Simulation summary

diamond cubic silicon (Fd-3m), Fe–H defect pair (Fe(i)–H(i)), charge 0, spin 3/2, about Cs symmetry, nucleus: Si with 3 Si at 2.36 to 2.42 Å and 1 Fe at 2.44 Å, 2.44 Å from the atom with the most spin by PBEsol on HSE06 geometries (remark: the isotropic part lacks core polarization) => ²⁹Si Fermi contact term -23.8 MHz, silicon-29 dipolar hyperfine coupling constant (A∥ − A_iso)/2 -5.67 MHz